ordered In0.75Ga0.25Sb [C2], neutral Sb vacancy (site 2 of 2), supercell of 24 atoms | PBEsol | density of states within about 0.4 eV of the Fermi level 0.433 states/eV per atom
intermetallic Sc6CoAg2 [Amm2], Sc-site Y (site 2 of 4), site fraction 1/18 | HSE06 (remark: doubtful: the cells may differ in a second way, such as a distortion that only some of them made, so their differences needn't come from the stated change) | density of states within about 0.4 eV of the Fermi level 0.813 states/eV per atom
intermetallic LaAg6Al2 [P4/mmm], neutral Ag vacancy (14-fold site), supercell of 36 atoms | r²SCAN | density of states within about 0.4 eV of the Fermi level 0.426 states/eV per atom
Mg5NbO6 [C2/m] | r²SCAN | volume 10 Å³ per atom